Simulation summary

Calculations on the neutral point defect V(Ge) (site 4 of 4) in ordered Ge₀.₄Si₀.₆ (space group Cm) (30-atom cell, Ge-rich) with SevenNet-0 (machine-learned potential) yield an E_f of 1.56 eV.